DFT results

Task: estimate the RPBE//rev-vdW-DF2 result for the reaction IrCp(CO)2* + O* → Ir(CO)2* + cyclo[CH(O)CHCHCHCH]* on Ir(211) precovered with 7.7 O per nm² (in-plane cell area 1.82 nm²) (remark: an adsorbed state may be short-lived; a lower path, on which other bonds change too, may exist; only an estimate, as no saddle converged).
Answer: energy barrier measured from the isolated adsorbed reactants 2.42 eV